Compound; Space group; Case; Theory; Calculated band gap [eV]
KNbO3; Pm-3m; -2.25% biaxial strain in the (110) plane; GW (G0W0 from PBE); 2.29
Cs2S3; Cmc21; -; PBEsol+D3(BJ); 1.28